DFT results

HSE06 gives the complex formed by titanium substituting for zirconium and nitrogen substituting for oxygen (Ti_Zr–N_O) in baddeleyite (ZrO2) (charge 0, spin 1/2, on the O site with 3 Zr at a mean 2.09 Å, about C1 symmetry, nucleus: O with 3 Zr at 2.05 to 2.16 Å, 2.83 Å from the atom with the most spin) (remark: this charge is never the stable one) a ¹⁷O principal hyperfine coupling constant (smallest in magnitude) of -1.25 MHz, a ¹⁷O principal hyperfine coupling constant (middle by magnitude) of -1.46 MHz, an oxygen-17 hyperfine interaction tensor eigenvalue farthest from zero of -12.6 MHz and a core correction A_1c to the ¹⁷O Fermi-contact hyperfine coupling of 2.98 MHz. HSE06 gives Sc on Hf's site next to interstitial H in monoclinic HfO2 (P21/c) (charge +1, spin 1/2, about C1 symmetry, nucleus: O with 3 Hf at 2.02 to 2.21 Å, 2.74 Å from the atom with the most spin) a ¹⁷O principal hyperfine coupling constant (smallest in magnitude) of 0.18 MHz, a ¹⁷O principal hyperfine coupling constant (middle by magnitude) of -0.21 MHz, an oxygen-17 hyperfine interaction tensor eigenvalue farthest from zero of -28.7 MHz and a core correction A_1c to the ¹⁷O Fermi-contact hyperfine coupling of 8.02 MHz.